| compound | system | method | remark | length of the shortest iridium–iridium bond [angstrom] | maximum bond distance r<sub>max</sub>(Ir–Ir) [angstrom] | interatomic distance of the Ir-C bond (substrate to adsorbate) [angstrom] |
|---|---|---|---|---|---|---|
| bare Ir(111) | surface Ir atom (bonded to 9 Ir, and to C of the adsorbate; 0.1 Å above the adsorbate-free surface's top heavy atom; one of 3 alike) beside intact adsorbed HfCp(NMe2)3, coverage 0.98 per nm² | r²SCAN+rVV10 | partly dissociated, with a bond stretched by over 18% | 2.69 | 2.81 | 2.20 |